First-principles data

Q: What does LAK on r²SCAN geometries give for an O atom (bonded to 3 In; 2.77 Å from the defect) at an O vacancy (charge 0; the missing O was bonded to 2 In and 2 Ga; nearest metals Ga at 1.5 Å, Ga at 1.9 Å, In at 2.4 Å, In at 2.5 Å and Zn at 3.5 Å) in amorphous phase of In-Ga-Zn-O with 4:2:3 cation stoichiometry (remark: such values missed their lab check; a learned potential made the glass; it may ionize in a larger cell)?
A: The ¹⁷O quadrupole coupling constant (C_Q) is 4.38 MHz.

Task: estimate the LAK on r²SCAN geometries result for an O atom (bonded to 3 In and 2 Zn; 3.43 Å from the defect) at an O vacancy (charge 0; the missing O was bonded to 2 In and 2 Zn; nearest metals In at 1.5 Å, Zn at 1.9 Å, In at 2.6 Å, Zn at 3.0 Å and Zn at 3.0 Å) in non-crystalline In-Zn oxide of metal composition In:Zn = 1:2 (remark: such values missed their lab check; a learned potential made the glass).
Answer: ¹⁷O quadrupole coupling constant (C_Q) -1.51 MHz

Task: estimate the r2SCAN meta-GGA result for an O atom (bonded to 2 In and 1 Ga; 3.73 Å from the defect) at interstitial H (charge -1; as a hydroxyl; nearest metals Zn at 2.5 Å, Zn at 2.6 Å, Ga at 2.7 Å, In at 2.8 Å and Ga at 3.0 Å) in amorphous phase of In-Ga-Zn-O with 2:1:1 cation stoichiometry (remark: such values missed their lab check; a learned potential made the glass; the structure isn't a minimum in HSE06; metals trap two of the electrons, and in HSE06 such forms are almost never as stable as charge +1; includes a lasting rearrangement of the glass).
Answer: ¹⁷O quadrupole coupling constant (C_Q) -4.21 MHz and electric-field-gradient (EFG) asymmetry η 0.87

Task: estimate the HSE06 on r²SCAN geometries result for an O atom (bonded to 1 In and 2 Ga at 1.84 to 2.18 Å) in low-density amorphous InGaZnO4 (4.75 g/cm³) (quenched, defect-free, sample ID 3) (remark: such values missed their lab check; a learned potential made the glass).
Answer: ¹⁷O quadrupole coupling constant (C_Q) 6.02 MHz

Q: What does r2SCAN meta-GGA give for an O atom (bonded to 4 In; 3.25 Å from the defect) at an O vacancy holding two H (charge +2; as one H on metal and a hydroxyl; the missing O was bonded to 4 In; nearest metals In at 2.0 Å, In at 2.1 Å, In at 2.7 Å, In at 2.8 Å and In at 3.8 Å) in non-crystalline In2O3 (remark: such values missed their lab check; a learned potential made the glass)?
A: The ¹⁷O quadrupole coupling constant (C_Q) is 2.32 MHz and the electric-field-gradient (EFG) asymmetry η is 0.83.

Q: What does r2SCAN meta-GGA give for an O atom (bonded to 3 In and 1 Zn; 2.96 Å from the defect) at an O vacancy (charge 0; the missing O was bonded to 3 In; nearest metals In at 1.9 Å, In at 2.5 Å, In at 2.5 Å, In at 3.1 Å and In at 3.3 Å) in non-crystalline In-Zn oxide of metal composition In:Zn = 5:1 (remark: such values missed their lab check; a learned potential made the glass; it may ionize in a larger cell; the sign means little, as η is near 1)?
A: The ¹⁷O quadrupole coupling constant (C_Q) is 3.45 MHz and the electric-field-gradient (EFG) asymmetry η is 0.94.

Task: estimate the r2SCAN meta-GGA result for an O atom (bonded to 1 In, 1 Ga and 1 Zn; 3.05 Å from the defect) at an O vacancy (charge 0; the missing O was bonded to 2 Ga and 1 Zn; nearest metals Ga at 1.6 Å, Ga at 1.6 Å, Zn at 2.4 Å, Zn at 3.2 Å and Zn at 3.6 Å) in amorphous phase of In-Ga-Zn-O with 1:1:2 cation stoichiometry (remark: such values missed their lab check; a learned potential made the glass).
Answer: ¹⁷O quadrupole coupling constant (C_Q) 5.26 MHz and electric-field-gradient (EFG) asymmetry η 0.52

Task: estimate the r2SCAN meta-GGA result for an O atom (bonded to 3 In and 1 Ga; 2.99 Å from the defect) at an O vacancy holding two H (charge 0; as two H on metals; the missing O was bonded to 1 In and 2 Ga; nearest metals Ga at 1.9 Å, Ga at 2.0 Å, In at 2.2 Å, In at 3.2 Å and Ga at 3.2 Å) in non-crystalline In-Ga oxide of metal composition In:Ga = 1:1 (remark: such values missed their lab check; a learned potential made the glass).
Answer: ¹⁷O quadrupole coupling constant (C_Q) 2.82 MHz and electric-field-gradient (EFG) asymmetry η 0.58

Task: estimate the LAK on r²SCAN geometries result for an O atom (bonded to 2 Ga and 1 Zn; 3.51 Å from the defect) at interstitial H (charge -1; as a hydroxyl; nearest metals Ga at 2.4 Å, In at 2.7 Å, In at 2.8 Å, Ga at 3.1 Å and Zn at 3.4 Å) in amorphous phase of In-Ga-Zn-O with 1:3:2 cation stoichiometry (remark: such values missed their lab check; a learned potential made the glass; metals trap two of the electrons, and in HSE06 such forms are almost never as stable as charge +1).
Answer: ¹⁷O quadrupole coupling constant (C_Q) 5.49 MHz

Q: What does r2SCAN meta-GGA give for an O atom (bonded to 2 In, 1 Ga and 1 Zn at 1.87 to 2.37 Å) in amorphous phase of In-Ga-Zn-O with 2:2:1 cation stoichiometry (quenched, defect-free, sample ID 8) (remark: such values missed their lab check; a learned potential made the glass)?
A: The ¹⁷O quadrupole coupling constant (C_Q) is 1.43 MHz and the electric-field-gradient (EFG) asymmetry η is 0.37.

Q: What does LAK on r²SCAN geometries give for an O atom (bonded to 3 Ga at 1.83 to 1.98 Å) (the lower in coupling of 2 such) in amorphous Ga-Zn oxide (Ga:Zn = 2:1) (defect-free, quenched sample 2) (remark: such values missed their lab check; a learned potential made the glass)?
A: The ¹⁷O quadrupole coupling constant (C_Q) is 3.96 MHz.

Task: estimate the HSE06 on r²SCAN geometries result for an O atom (neighbours In at 2.11 Å (which has 5 O), In at 2.12 Å (5 O), In at 2.13 Å (6 O), Zn at 2.15 Å (4 O); 2.58 Å from the defect) at an O vacancy holding one H (charge +1; as H on metal; the missing O was bonded to 3 In and 1 Zn; nearest metals Zn at 1.9 Å, In at 2.1 Å, In at 2.2 Å, In at 2.4 Å and In at 3.6 Å) in amorphous phase of In-Ga-Zn-O with 4:1:1 cation stoichiometry (remark: such values missed their lab check; a learned potential made the glass).
Answer: ¹⁷O quadrupole coupling constant (C_Q) 3.10 MHz and electric-field-gradient (EFG) asymmetry η 0.58

Task: estimate the LAK on r²SCAN geometries result for an O atom (bonded to 2 Ga and 1 Zn at 1.84 to 1.95 Å) in amorphous phase of In-Ga-Zn-O with 1:3:6 cation stoichiometry (quenched, defect-free, sample ID 2) (remark: such values missed their lab check; a learned potential made the glass).
Answer: ¹⁷O quadrupole coupling constant (C_Q) 4.45 MHz

Task: estimate the HSE06 on r²SCAN geometries result for an O atom (bonded to 3 In and 1 Ga at 1.89 to 2.47 Å) in amorphous In-Ga-Zn oxide (In:Ga:Zn = 1:2:1) (defect-free, quenched sample 4) (remark: such values missed their lab check; a learned potential made the glass; the sign means little, as η is near 1).
Answer: ¹⁷O quadrupole coupling constant (C_Q) 3.06 MHz

Q: What does HSE06 on r²SCAN geometries give for an O atom (neighbours Zn at 1.91 Å (which has 4 O), In at 2.10 Å (6 O), In at 2.14 Å (5 O); 2.8 Å from the defect) at interstitial H (charge -1; as H on metal; nearest metals Zn at 1.7 Å, In at 1.9 Å, Zn at 2.3 Å, In at 2.7 Å and In at 3.3 Å) in amorphous phase of In-Ga-Zn-O with 3:1:1 cation stoichiometry (remark: such values missed their lab check; a learned potential made the glass; usually not the lowest form at this charge; includes a lasting rearrangement of the glass)?
A: The ¹⁷O quadrupole coupling constant (C_Q) is 5.32 MHz and the electric-field-gradient (EFG) asymmetry η is 0.76.

Q: What does r2SCAN meta-GGA give for an O atom (bonded to 3 Ga; 3.53 Å from the defect) at interstitial H (charge -1; as a hydroxyl; nearest metals Ga at 2.4 Å, Ga at 2.7 Å, Ga at 2.8 Å, Ga at 2.9 Å and Ga at 3.1 Å) in amorphous Ga2O3 (remark: such values missed their lab check; a learned potential made the glass; metals trap two of the electrons, and in HSE06 such forms are almost never as stable as charge +1; the sign means little, as η is near 1)?
A: The ¹⁷O quadrupole coupling constant (C_Q) is 4.49 MHz and the electric-field-gradient (EFG) asymmetry η is 0.97.